Computed values

We ran GW (G0W0@HSE06) on Bi6O8Te in R-3 and found that its theoretical bandgap is 3.0 eV.
When intermetallic Ca3Ag2Ga in P4/mmm (-2% biaxial strain in the (100) plane) is calculated with PET-MAD-S 1.6 (machine-learned potential), the average volume per atom is 24 A^3/atom.
We ran OFR2 on PbVS3 in Cmc21 and found that its net spin moment is 0.2 μ_B/atom.
We ran DFT-HSE06 on intermetallic PtAg6 in I4/mmm and found that its theoretical bandgap is 0.0 eV.
When FeNi5 in Pmmm is calculated with DFT-PBEsol, the net spin moment is 1.0 μ_B/atom.
When bismuth gallium telluride (BiGaTe3) in R3m is calculated with DFT-HSE06, the N(E) within ~0.2 eV of EF is 0.551 states/eV per atom.
When Cd2S5Se2Zn5 in R3m is calculated with SG4, the electron effective mass m* is 0.13 mₑ.
When intermetallic Ni2In3 in P-3m1 (-1.5% uniaxial strain along [11-20]) is calculated with DFT-PBEsol, the N(E) within ~0.2 eV of EF is 0.330 states/eV per atom, the strain energy per atom is 1.437 meV atom⁻¹ and the uniaxial normal stress (compression negative) is -1.829 GPa.
When intermetallic Ni3Au in I4/mmm is calculated with EAM (force field), the average volume per atom is 12 A^3/atom.
We ran DFT-r2SCAN on cadmium mercury zinc selenide (Cd2Hg2ZnSe5) in I-4m2 (remark: doubtful: the gap is so narrow that the bands may be inverted) and found that its electron effective mass m* is 0.04 mₑ.
We ran DFT-r2SCAN on Fe3Co3Pt2 in Pmm2 and found that its ΔHf is -0.1 eV per atom.
When intermetallic Pu2Pd2In in P4/mbm is calculated with DFT-PBEsol (remark: not the ground state), the net spin moment is 2.2 μ_B/atom.